Computed values

| crystal | symmetry | system | theory | remark | result |
|---|---|---|---|---|---|
| SnC₂N₂Se₂ | P1̄ | - | rVV10 | - | computed band gap 2.1 eV |
| Ce2N2Se | P-3m1 | -2% biaxial strain in the (0001) plane | GGA-PBEsol | - | lowest optical phonon at the zone centre (negative if imaginary) 122.0 cm⁻¹ |
| Ca₃NF₃ | P2₁/m | - | MS1 | doubtful: it includes the strain energy of another functional's geometry | formation energy -2.8 eV per atom |
| Al₈Sb₅As₃ | R3 | - | HSE06 | doubtful: it includes the strain energy of another functional's geometry | energy of mixing from AlAs and AlSb in the Pa-3 structure 29.60 meV/atom |
| NbIrSi | F-43m | on the lattice of NbIrGe | GGA-PBEsol | - | computed band gap 0.5 eV |
| Cd₆MgSe₅Te₂ | R3m | - | MACE-MPA-0 (machine-learned potential) | - | bulk modulus 38 GPa |
| RbKLiBi | P21/m | - | WC | - | energy of mixing from Rb2LiBi and K2LiBi in the Cmcm structure 0.619 meV/atom |
| In₂CuPSe₂ | I4̄m2 | - | Hartree-Fock | - | volume 28 Å³ per atom |
| Ca2BrCl7 | P1 | - | r2SCAN+D4 | doubtful: it includes the strain energy of another functional's geometry | energy of mixing from CaCl4 and CaBr4 in the P-1 structure 14.66 meV/atom |
| Bi₆Ag₃PtNi₂ | R3̄ | (0001) biaxial strain, ε = -1% | OFR2 | - | density of states within about 0.4 eV of the Fermi level 0.391 states/eV per atom |
| Cu₄ScY₃ | P4/mmm | - | PET-OMat-S (machine-learned potential) | - | elastic constant C44 36.34 GPa; Poisson's ratio (Hill average) 0.301; longitudinal speed of sound in a polycrystal 4.468 km/s; transverse speed of sound in a polycrystal 2.382 km/s; elastic Debye temperature 292.1 K |
| Sr₃SeTe₂ | C2/m | - | GGA-PBEsol | - | mean electronic relative permittivity 6.000; long-wavelength refractive index (mean over directions) 2.450 |